DFT results

Compound, Symmetry, System, Method, "Mean relative phonon linewidth at 100 K (BTE, r2SCAN+U) [%]", "Coherence fraction κC/κL at 100 K (r2SCAN+U, BTE) [%]"
monoclinic copper monoxide, "C2/c, No. 15", temperature: 100, Boltzmann equation in r²SCAN+U, 0.10, 0.02